Formula, Case, Theory, Remark, Result
amorphous SiO2 with a surface OH density of 4.1 nm⁻², "band of the twist of CH2 bonded to C and N (mixed with the umbrella of CH3 bonded to C; the higher in wavenumber of 2 such; one mode per cell) at the reacting site after the step O-H* + SiMe3(NEt2) → O-SiMe2(NEt2)* + CH4, 1.5 nm² cell", rev-vdW-DF2, "not checked against measurements; one small patch, and a learned potential made the glass; the product may have lower forms", infrared band strength per cell for out-of-plane polarisation 0.3 km/mol
bare monoclinic HfO2(-111), "band of the antisymmetric Si-C stretch of CH3 bonded to Si (mixed with the rock of CH3 bonded to Si; 2 modes per cell) at the reacting site after the step SiMe3(NMe2) → SiMe3* + NMe2*, 1.3 nm² cell", PBEsol, not checked against measurements; the product may have lower forms, infrared band strength per cell for out-of-plane polarisation 0.1 km/mol
adsorbate-free Mo(110), "band of the antisymmetric Mo-C stretch of CH2 bonded to three Mo (one mode per cell) at the reacting site after the step Me* → CH2* + H* (earlier: Me is adsorbed alone), 1.1 nm² cell", PBEsol, not checked against measurements; the product may have lower forms, infrared band strength per cell for out-of-plane polarisation 0.1 km/mol
2×2 adatom structure of clean Si(111), "band of the scissor of SiH2 bonded to Cl and Si (one mode per cell) at the reacting site after the step SiH2Cl2(g) → SiH2Cl* + Cl* (at an adatom and the nearest rest atom (bare Si and bare Si)), 1.5 nm² cell", r2SCAN+rVV10, not checked against measurements; the product may have lower forms, infrared band strength per cell for out-of-plane polarisation 14 km/mol
amorphous Al2O3 with 7.2 OH per nm², "band of the O-H stretch of hydrogen-bonded OH bonded to two Al (the higher in wavenumber of 2 such; one mode per cell) at the reacting site before the step O-H* + HfCl4 → O-HfCl3* + HCl, 1.1 nm² cell", PBEsol, "not checked against measurements; one small patch, and a learned potential made the glass; other bonds also changed, which the equation doesn't show; rough, from few k-points", IR intensity per cell summed over both in-plane directions 120 km/mol
bare AlN(10-10) surface, "band of the symmetric C-H stretch of CH3 bonded to N (6 modes per cell) at the reacting site after the step Hf(NMe2)4 → Hf(NMe2)3* + NMe2*, 0.9 nm² cell", r2SCAN+rVV10, not checked against measurements; the product may have lower forms, infrared band strength per cell for out-of-plane polarisation 98 km/mol
adsorbate-free Ir(111), "band of the rock of CH3 bonded to N (mixed with the antisymmetric N-C stretch of CH3 bonded to N; the 2nd highest in wavenumber of 3 such; 6 modes per cell) at the reacting site after the step Ti(NMe2)4 → Ti(NMe2)3* + NMe2*, 1.0 nm² cell", r2SCAN+rVV10, not checked against measurements; the product may have lower forms, infrared band strength per cell for out-of-plane polarisation 0.7 km/mol
β-Si3N4(0001) functionalized with OH at 6.0/nm² and NH at 6.0/nm², "band of the antisymmetric C-H stretch of CH3 bonded to N (the lower in wavenumber of 2 such; 9 modes per cell) at the reacting site after the step O-H* + Hf(NMe2)4 → O-Hf(NMe2)3* + HNMe2, 1.5 nm² cell", PBEsol, not checked against measurements; the product may have lower forms, infrared band strength per cell for out-of-plane polarisation 88 km/mol